Simulation summary

[harmonic transition-state theory on optB88-vdW//rev-vdW-DF2] the reaction CH3CHCHC* → CH2CHCHC* + H* on Ni(111) (remark: the same calculation in rev-vdW-DF2 missed its lab check on barriers): log10 of the forward rate coefficient in s⁻¹ at 200 °C = 8.0, log10 of the forward rate coefficient in s⁻¹ at 300 °C = 8.8, log10 of the forward rate coefficient in s⁻¹ at 400 °C = 9.3, log10 of the reverse rate coefficient in s⁻¹ per surface site at 300 °C, for unit coverages of the reacting species = 6.3
[HSE06 on r2SCAN geometries] a-InGaZnO4 (cooling rate 3 K/ps), O atom (bonded to 2 In, 1 Ga and 1 Zn; to 1 In, 1 Ga and 1 Zn without the defect; 3.10 Å from the defect) at an O vacancy (charge 0; the missing O was bonded to 1 In, 1 Ga and 2 Zn; nearest metals Zn at 1.7 Å, Ga at 1.8 Å, Zn at 2.3 Å, In at 2.4 Å and Zn at 2.9 Å) (remark: such values missed their lab check; a learned potential made the glass; the sign means little, as η is near 1): ¹⁷O quadrupolar coupling constant C_Q = 3.13 MHz
[DFT (r2SCAN)] Lu2Ir3Si5 (space group Ibam), r2SCAN structure, axes c < a < b: ρ₀λ product along a (constant mean free path approximation) = 34.8 ×10⁻¹⁶ Ω m², ρλ along the b axis at constant λ = 30.8 ×10⁻¹⁶ Ω m², ρλ along the c axis at constant λ = 23.7 ×10⁻¹⁶ Ω m², ρλ product (constant mean free path, from the direction-averaged conductivity) = 29.0 ×10⁻¹⁶ Ω m²
[binary-encounter-Bethe (BEB) theory on Hartree-Fock orbitals with an ωB97M-V threshold] gaseous MoO2HCl, name: chlorohydridodioxomolybdenum (remark: not checked against measurements; Hartree-Fock's electronic state may differ from DFT's): electron-impact total ionization cross section (TICS) at 15 eV = 0.610 Å², electron-impact total ionization cross section (TICS) at 20 eV = 2.58 Å², electron-impact total ionization cross section (TICS) at 30 eV = 5.68 Å², electron-impact total ionization cross section (TICS) at 50 eV = 8.45 Å², electron-impact total ionization cross section (TICS) at 70 eV = 9.30 Å², electron-impact total ionization cross section (TICS) at 100 eV = 9.39 Å²